[GGA-PBE] Cd5Se2Te3 in I-4m2, at 3 GPa: CBM effective mass = 0.06 m₀
[PBE+D3(BJ)] InS in F-43m, at 1.5 GPa: DOS within ~0.2 eV of E_F = 0.587 states/eV per atom, average v_F = 4.574 10⁵ m/s, enthalpy with the C2/m phase taken as zero = 383.9 meV atom⁻¹